First-principles data

(111)Si/SiO2 structure, Si atom (bonded to 1 H at 1.50 Å and 4 O at 1.65 to 1.78 Å; bonded to the added H; 5.1 Å into the amorphous SiO2 from the interface) at interstitial H (charge -1; 6.0 Å into the amorphous SiO2 from the interface) in a stack
functional: PBEsol ΔSCF on HSE06 geometries
remark: atoms' shifts narrowly missed their lab check; one small model of the interface; the frozen core made Si's shifts 12% too large in test molecules; includes this model's interface dipole
ΔBE(Si 2p) vs. the interior mean of defect-free Si: 1.63 eV
initial-state Si 2p CLS vs. the mean line of the defect-free Si interior: -0.39 eV
Si 2p final-state shift, referenced to the mean peak position in the interior of the pristine Si: 2.02 eV